Q: What does DFT-r2SCAN give for Ge on Si's site next to Mg on Si's site in 4H-SiC (P63mc) (on the hexagonal site of Si and the quasi-cubic site of Si, net spin 1 μB at charge -1 and 0 μB at charge -2) (remark: the pair isn't bound at some charges; such values missed their lab check)?
A: The reorganization energy in charge state -1, from the optimized geometry of charge state -2 is 0.22 eV, the Huang–Rhys factor S for relaxation in charge state -1 from the geometry of charge state -2 is 3.2, the energy of the effective phonon mode at charge -1, 1D configuration coordinate for the -1/-2 transition is 52 meV, the reorganization energy in charge state -2, from the optimized geometry of charge state -1 is 0.32 eV, the Huang–Rhys factor S for relaxation in charge state -2 from the geometry of charge state -1 is 4.4 and the energy of the effective phonon mode at charge -2, 1D configuration coordinate for the -1/-2 transition is 63 meV.

Task: estimate the DD-r2SCAN result for the vacancy-Zn pair (Vac<sub>Ga</sub>–Zn<sub>Ga</sub>) in zincblende GaAs (net spin 0 μB at charge -2 and 1 μB at charge -3) (remark: the same atoms are lower as another defect; the spin is unsure; a lower electronic state was found; the pair isn't bound at some charges; such values missed their lab check).
Answer: reorganization energy in charge state -2, from the optimized geometry of charge state -3 0.07 eV and reorganization energy in charge state -3, from the optimized geometry of charge state -2 0.92 eV

Task: estimate the DFT-r2SCAN result for an interstitial H atom (H<sub>i</sub>) in 2H-MoS<sub>2</sub> (net spin 1 μB at charge 0 and 0 μB at charge -1) (remark: such values missed their lab check).
Answer: reorganization energy in charge state 0, from the optimized geometry of charge state -1 0.08 eV, Huang–Rhys factor S for relaxation in charge state 0 from the geometry of charge state -1 3.5, energy of the effective phonon mode at charge 0, 1D configuration coordinate for the 0/-1 transition 22 meV, reorganization energy in charge state -1, from the optimized geometry of charge state 0 0.09 eV, Huang–Rhys factor S for relaxation in charge state -1 from the geometry of charge state 0 3.5 and energy of the effective phonon mode at charge -1, 1D configuration coordinate for the 0/-1 transition 26 meV

Task: estimate the HISS result for a vacancy of P in zinc-blende GaP (F-43m) (net spin 1 μB at charge -2 and 0 μB at charge -3) (remark: one charge is never the lowest (negative U); the same atoms are lower as another defect; such values missed their lab check).
Answer: reorganization energy in charge state -2, from the optimized geometry of charge state -3 0.31 eV and reorganization energy in charge state -3, from the optimized geometry of charge state -2 1.40 eV

Q: What does DFT-HSE06 give for a substitutional P impurity at the Si site (P<sub>Si</sub>) in ZrSiO<sub>4</sub> (I4<sub>1</sub>/amd) (net spin 1 μB at charge -2 and 0 μB at charge -3, in a metastable form at charge -3) (remark: one charge is never the lowest (negative U); such values missed their lab check)?
A: The reorganization energy in charge state -2, from the optimized geometry of charge state -3 is 1.24 eV, the Huang–Rhys factor S for relaxation in charge state -2 from the geometry of charge state -3 is 28, the energy of the effective phonon mode at charge -2, 1D configuration coordinate for the -2/-3 transition is 39 meV, the reorganization energy in charge state -3, from the optimized geometry of charge state -2 is 1.12 eV, the Huang–Rhys factor S for relaxation in charge state -3 from the geometry of charge state -2 is 26 and the energy of the effective phonon mode at charge -3, 1D configuration coordinate for the -2/-3 transition is 36 meV.

Task: estimate the DFT-r2SCAN result for a substitutional Mn impurity at the Mg site (Mn<sub>Mg</sub>) in rocksalt MgO (net spin 4 μB at charge +1 and 5 μB at charge 0) (remark: such values missed their lab check).
Answer: reorganization energy in charge state +1, from the optimized geometry of charge state 0 1.45 eV, Huang–Rhys factor S for relaxation in charge state +1 from the geometry of charge state 0 21, energy of the effective phonon mode at charge +1, 1D configuration coordinate for the +1/0 transition 63 meV, reorganization energy in charge state 0, from the optimized geometry of charge state +1 1.66 eV, Huang–Rhys factor S for relaxation in charge state 0 from the geometry of charge state +1 24 and energy of the effective phonon mode at charge 0, 1D configuration coordinate for the +1/0 transition 64 meV

Task: estimate the DFT-HSE06 result for a substitutional Cu impurity at the Hf site (Cu<sub>Hf</sub>) in hafnon (HfSiO<sub>4</sub>) (net spin 4 μB at charge +1 and 3 μB at charge 0) (remark: the same atoms are lower as another defect; the spin is unsure; from an extrapolated curve; such values missed their lab check).
Answer: reorganization energy in charge state +1, from the optimized geometry of charge state 0 1.17 eV and Huang–Rhys factor S for relaxation in charge state +1 from the geometry of charge state 0 34

Task: estimate the DD-r2SCAN result for a substitutional Ni impurity at the Y site (Ni<sub>Y</sub>) in C-type Y<sub>2</sub>O<sub>3</sub> (on the Y site with 6 O neighbours at a mean 2.28 Å, net spin 2 μB at charge -1 and 1 μB at charge -2, in a metastable form at charge -2) (remark: from an extrapolated curve; such values missed their lab check).
Answer: reorganization energy in charge state -2, from the optimized geometry of charge state -1 1.84 eV

Task: estimate the HISS result for a substitutional N impurity at the O site (N<sub>O</sub>) in anatase TiO<sub>2</sub> (I4<sub>1</sub>/amd) (net spin 1 μB at charge +4 and 2 μB at charge +3, in a metastable form at charge +4) (remark: it has rearranged away from the named sites; one charge is never the lowest (negative U); such values missed their lab check).
Answer: reorganization energy in charge state +4, from the optimized geometry of charge state +3 2.67 eV

Task: estimate the DFT-r2SCAN result for Ni on Al's site in alpha-Al2O3 (R-3c) (net spin 2 μB at charge -1 and 1 μB at charge -2) (remark: such values missed their lab check).
Answer: reorganization energy in charge state -1, from the optimized geometry of charge state -2 1.56 eV, Huang–Rhys factor S for relaxation in charge state -1 from the geometry of charge state -2 32, energy of the effective phonon mode at charge -1, 1D configuration coordinate for the -1/-2 transition 42 meV, energy of the effective phonon mode at charge -2, 1D configuration coordinate for the -1/-2 transition 34 meV and emission linewidth at 0 K for hole capture by the -2 charge state 0.68 eV

Task: estimate the DFT-HSE06 result for the As–vacancy pair (Vac<sub>Ge</sub>–As<sub>Ge</sub>) in α-Ge (net spin 1 μB at charge -2 and 0 μB at charge -3) (remark: less sure for a partly filled level; such values missed their lab check).
Answer: reorganization energy in charge state -2, from the optimized geometry of charge state -3 0.05 eV, Huang–Rhys factor S for relaxation in charge state -2 from the geometry of charge state -3 3.9, energy of the effective phonon mode at charge -2, 1D configuration coordinate for the -2/-3 transition 12 meV, reorganization energy in charge state -3, from the optimized geometry of charge state -2 0.05 eV, Huang–Rhys factor S for relaxation in charge state -3 from the geometry of charge state -2 4.1 and energy of the effective phonon mode at charge -3, 1D configuration coordinate for the -2/-3 transition 13 meV

Q: What does DD-r2SCAN give for a substitutional Tc impurity at the Si site (Tc<sub>Si</sub>) in β-Si<sub>3</sub>N<sub>4</sub> (net spin 1 μB at charge -2 and 0 μB at charge -3, in a metastable form at charge -3) (remark: one charge is never the lowest (negative U); a lower electronic state was found; such values missed their lab check)?
A: The reorganization energy in charge state -2, from the optimized geometry of charge state -3 is 1.01 eV, the Huang–Rhys factor S for relaxation in charge state -2 from the geometry of charge state -3 is 37, the energy of the effective phonon mode at charge -2, 1D configuration coordinate for the -2/-3 transition is 23 meV, the reorganization energy in charge state -3, from the optimized geometry of charge state -2 is 1.03 eV, the Huang–Rhys factor S for relaxation in charge state -3 from the geometry of charge state -2 is 30 and the energy of the effective phonon mode at charge -3, 1D configuration coordinate for the -2/-3 transition is 29 meV.